{"formula": "PbO", "case": "atomically thin sheet", "xc": "DFT-PBE", "VBM depth below vacuum [eV]": 4.1}
{"formula": "W3S4Se2", "case": "atomically thin sheet, isotropic in-plane strain of +1.2%", "xc": "HSE06@PBE", "remark": "doubtful", "VBM depth below vacuum [eV]": 5.4}
{"formula": "GaTe", "case": "atomically thin sheet", "xc": "optB88-vdW", "VBM depth below vacuum [eV]": 5.4}
{"formula": "MoWTe4", "case": "sheet", "xc": "DFT-PBE", "VBM depth below vacuum [eV]": 4.7}
{"formula": "BiGe2SbS5", "case": "sheet, +2.25% biaxial strain in its plane", "xc": "DFT-PBEsol", "remark": "doubtful", "VBM depth below vacuum [eV]": 5.7}
{"formula": "CdBi2Te4", "case": "atomically thin sheet, constrained to the MnBi2Te4 lattice", "xc": "DFT-PBEsol", "VBM depth below vacuum [eV]": 5.1}
{"formula": "P2Se3", "case": "atomically thin sheet, uniaxial strain ε_yy = +2%, y in-plane and ⊥ shortest lattice vector", "xc": "DFT-PBEsol", "VBM depth below vacuum [eV]": 5.4}
{"formula": "GeSb2Se2Te2", "case": "sheet, -0.75% biaxial strain in its plane", "xc": "DFT-PBEsol", "remark": "doubtful", "VBM depth below vacuum [eV]": 5.6}
{"formula": "AuCl", "case": "atomically thin sheet, isotropic in-plane strain of +0.5%", "xc": "PBE+D3", "VBM depth below vacuum [eV]": 5.7}
{"formula": "MoTe2", "case": "atomically thin sheet", "xc": "DFT-PBE", "VBM depth below vacuum [eV]": 4.9}
{"formula": "In3GaSe3S", "case": "atomically thin sheet, isotropic in-plane strain of -1.2%", "xc": "revPBE+D3(BJ)", "VBM depth below vacuum [eV]": 5.9}
{"formula": "AlIn4GaTe3Se3", "case": "atomically thin sheet, isotropic in-plane strain of -0.75%", "xc": "HSE06@PBE", "remark": "doubtful", "VBM depth below vacuum [eV]": 5.9}